Computed values

When Zn2RbBO3Cl2 [R32, rhombohedral] is calculated with DFT (PBEsol), the average high-frequency dielectric constant is 2.539 and the direction-averaged n(0) is 1.593.